First-principles data

[hybrid DFT (HSE06)] BiInTi₆ (Pm-3), neutral Ti on the In site, supercell of 32 atoms: density of states within about 0.4 eV of the Fermi level = 0.933 states/eV per atom
[DFT-PBEsol] SbSc₂Te (P4/mmm), S on the Te site, 1 in every 8 substituted (remark: doubtful): density of states within about 0.4 eV of the Fermi level = 0.454 states/eV per atom
[hybrid DFT (HSE06)] RhSc₂Zn (Fm-3m): density of states within about 0.4 eV of the Fermi level = 0.479 states/eV per atom
[HISS] LaTi7Ni4 (I-4m2), middle pair: density of states within about 0.4 eV of the Fermi level = 0.775 states/eV per atom
[mTASK] Ca₃NZn (Pm-3m), S on the N site, 1 in every 8 substituted: density of states within about 0.4 eV of the Fermi level = 0.493 states/eV per atom
[rMGGAC] CN₂VW₂ (P3m1), neutral O at an interstitial site, supercell of 24 atoms: density of states within about 0.4 eV of the Fermi level = 0.339 states/eV per atom
[hybrid DFT (HSE06)] hexagonal close-packed Ti, Ga at a substitutional site, doped with 5.56% gallium: density of states within about 0.4 eV of the Fermi level = 0.654 states/eV per atom
[rVV10] CdI2-type HfTe₂, As on the Te site, 1 in every 18 substituted: density of states within about 0.4 eV of the Fermi level = 0.239 states/eV per atom
[rVV10] Cr₂Mn₃V (P4/mmm), neutral Mn on the vanadium site, supercell of 24 atoms: density of states within about 0.4 eV of the Fermi level = 1.378 states/eV per atom, spin polarisation near the Fermi level = 11.29 %, net spin moment of the cell = 3.572 μB, largest spin moment on one atom = 2.021 μB
[HISS] AuCuGa₂La (Cmme): density of states within about 0.4 eV of the Fermi level = 0.418 states/eV per atom
[DFT (r2SCAN)] HgZr (P4/mmm), Hf on the Zr site, 1 in every 16 substituted: density of states within about 0.4 eV of the Fermi level = 0.900 states/eV per atom
[DFT (r2SCAN)] Mg4Ag3In (P4/mmm): density of states within about 0.4 eV of the Fermi level = 0.261 states/eV per atom
[MGGAC] Al₃Hf₁₂Zr (P4/mmm), neutral C at an interstitial site, supercell of 32 atoms: density of states within about 0.4 eV of the Fermi level = 0.863 states/eV per atom
[DFT (r2SCAN)] Cu₄Zn₃ (R-3), Al on the Zn site, doped with 8.33% aluminum: density of states within about 0.4 eV of the Fermi level = 0.255 states/eV per atom
[DFT (r2SCAN)] Cr2Ir9Ni (P4/mmm), neutral Ni-on-Cr antisite, 48-atom cell (remark: doubtful): density of states within about 0.4 eV of the Fermi level = 0.841 states/eV per atom, spin polarisation near the Fermi level = 17.81 %, net spin moment of the cell = 0.872 μB, largest spin moment on one atom = 2.398 μB
[DFT (r2SCAN)] GaHf₄InN₂ (P-6m2), As on the N site, 1 in every 8 substituted: density of states within about 0.4 eV of the Fermi level = 0.324 states/eV per atom